- tetragonal In2Pd (space group I4/mcm, No. 140): DFT (LDA) (remark: doubtful: it includes the strain energy of another functional's geometry) ΔE_f -0.42 eV atom⁻¹
- Cd4ZnSTeSe3 (space group C2), +0.8% uniaxial strain along [010]: M11 calculated E_g 6.50 eV
- orthorhombic CoPt4Mo3 (space group Cmm2, No. 35): OFR2 density of states N(E) averaged over approximately E_F ± 0.2 eV 0.878 states/eV per atom
- trigonal Al6Cu2NiPt (space group P3m1, No. 156): vdW-DF-cx (remark: doubtful: it includes the strain energy of another functional's geometry) ΔE_f -0.46 eV atom⁻¹
- orthorhombic AlZr3N (space group Cmcm, No. 63): DFT-HSE06 mean atomic volume 17.3 Å³/atom
- CuGa2PS2 (space group I-4m2): DFT-PBEsol conduction-band effective mass 0.12 m_e
- cubic GaCoMnTi (space group F-43m, No. 216), -1.6% biaxial strain in the (001) plane: DFT-PBEsol orbital moment m_orb of the most strongly magnetic element 0.043 μ_B, E_strain 5.871 meV per atom, mean in-plane stress (negative in compression) -4.786 GPa
- PtMoSe4 (space group C2/m): r2SCAN+rVV10 B_0 48 GPa
- monoclinic C28H32HgO9 (space group C2, No. 5): r2SCAN+D3(BJ) conduction-band effective mass 3.54 m_e
- monoclinic BiSc2SbTe6 (space group Cm, No. 8): DFT (LDA) (remark: doubtful) conduction-band effective mass 1.31 m_e
- rhombohedral HgCo2RhSc4 (space group R-3m, No. 166), +1.2% biaxial strain in the (0001) plane: HSE12 magnetic moment 0.35 μB per atom
- Pb6STe5 (space group C2/m), +1% biaxial strain in the (010) plane: DFT-r2SCAN unit-cell parameter a 23.88 angstrom, b-axis lattice constant 4.526 angstrom, c-axis lattice parameter 7.968 angstrom, mass per unit volume 7.824 g/cc, avg. NN distance r_NN 3.181 angstrom, distance from sulfur to the closest atom in its first coordination shell 3.075 angstrom